DFT results

near-interfacial V_O defect containing 2 added H atoms, a-Al2O3 on a-InGaZn4O7, in the amorphous InGaZn4O7, 1.0 Å away from interface 1 / r2SCAN meta-GGA (remark: one site in one model; one charge is only metastable; the glass itself may hold the carrier; the same calculation in HSE06 missed its lab check) / defect level (+2/0) above EV of a-InGaZn4O7: 2.12 eV
oxygen vacancy (V_O) close to the interface between amorphous HfO2 and amorphous InGaZn4O7, layer: amorphous InGaZn4O7, distance from interface 2: 2.0 Å, bonded atoms: 1 Ga + 1 In + 2 Zn / TASK (remark: one site in one model; the glass itself may hold the carrier; the defect moves or rebonds away from this site; includes a wider rearrangement of the stack; a lower structure may be missing; the same calculation in HSE06 missed its lab check) / defect level (+2/0) above EV of a-InGaZn4O7: 1.86 eV